When YSc2Hf3C3N3 in Cm is calculated with LDA (remark: doubtful: it includes the strain energy of another functional's geometry), the energy of mixing from YSc2Hf3N6 and YSc2Hf3C6 in the C2/m structure is -86.00 meV/atom.
When YSc2Hf3CN5 in Cm, monoclinic is calculated with LDA (remark: doubtful: it includes the strain energy of another functional's geometry), the energy of mixing from YSc2Hf3N6 and YSc2Hf3C6 in the C2/m structure is -54.05 meV/atom.